Simulation summary

Crystal & Symmetry & Case & Theory & Remark & Result & measured \\
\hline
orthorhombic Ti$_3$CaO$_7$ & Pnma, orthorhombic & - & r2SCAN & - & formation energy -3.29 eV per atom & - \\
fcc Au & - & - & r2SCAN+rVV10 & - & bulk modulus 168 GPa & bulk modulus = 167 GPa \\
rhombohedral Ir$_3$Mg$_2$Si & R$\bar{3}$m, rhombohedral & (0001) surface & r2SCAN & - & work function 3.80 eV & - \\
Zr3Cu2Zn & Fd-3m & - & RPBE & −3.23 eV on another face & adsorption energy of CO by RPBE -3.68 eV & - \\
cubic BaNa$_2$GeO$_4$ & P2$_1$3, cubic & - & HSE06 & - & theoretical band gap 4.72 eV & - \\
hexagonal AlHf$_4$C$_2$N & P6$_3$mc, hexagonal & - & r2SCAN & - & density 11.39 g/cm³; energy above competing phases 53 meV/atom; cohesive energy 7.32 eV/atom; states at Fermi level 0.52 per eV per atom & - \\
rhombohedral RuAl$_{31}$O$_{48}$ & R3, rhombohedral & - & HSE06 & - & theoretical band gap 2.62 eV & - \\
monoclinic CrSc$_{23}$Y$_8$O$_{48}$ & P2, monoclinic & - & r2SCAN & - & shear modulus 79 GPa; Young's modulus 207 GPa & - \\
olivine-type ErNaGeO$_4$ & - & - & HSE06 & 4f levels left out & theoretical band gap 5.53 eV & - \\
tetragonal LaC$_2$ & I4/mmm, tetragonal & - & r2SCAN & - & formation energy -0.32 eV per atom & formation enthalpy = -17 kcal/mol (298 K) \\
Ca2NiN2 & I4/mmm & - & HSE06 & - & theoretical least direct gap 2.71 eV & - \\
orthorhombic Ag$_2$GeTeS$_2$ & Cmc2$_1$, orthorhombic & - & r2SCAN+rVV10 & - & volume 24.8 Å³ per atom & - \\
monoclinic Cu$_2$Sc$_6$O & P2$_1$/c, monoclinic & - & r2SCAN & - & density 4.19 g/cm³; energy above competing phases 20 meV/atom; cohesive energy 4.74 eV/atom; states at Fermi level 0.13 per eV per atom & - \\
FeSi2 & P4/mmm & dilute Ir solute & r2SCAN & - & heat of solution of Ir -0.54 eV; heat of solution of Ir at saturation 1.24 eV; change of volume by one atom of Ir 9.3 Å³ & - \\
stannite-type ZnAg$_2$GeS$_4$ & - & - & r2SCAN+rVV10 & - & formation energy -0.44 eV per atom & ZnAg2GeS4 (phase not stated): formation enthalpy = -449.2 kJ/mol (298 K) \\
rhombohedral Zn$_4$Se$_3$S & R3m, rhombohedral & Co interstitial & the study of a defect (r2SCAN, against HSE06's band edges) & - & defect's formation energy in mid-gap, under the growth that favours it 1.81 eV; interstitial's formation energy in mid-gap, from its element 1.81 eV & - \\